DFT results

clean Ru(0001) surface versus an a-HfO₂ surface with 6.7 OH groups per nm², initial uptake of HfI4 after the inhibitor (dimethylamino)trimethylsilane (100 Pa; a full layer wherever it stays), precursor pressure of 10 Pa by transition-state theory on r2SCAN+rVV10 (no better than guessing on published processes) (remark: this method missed its lab check on sticking probabilities; first steps on ideal surfaces, not a film's selectivity; one patch of a glass that a learned potential made; this approach missed its lab check on selectivity; uptake on HfO2 is rough; uptake on Ru(0001) is rough) -> log10 uptake rate on Ru(0001) minus log10 uptake rate on HfO₂ at 150 °C 4.8, log10 uptake rate on Ru(0001) minus log10 uptake rate on HfO₂ at 250 °C 4.5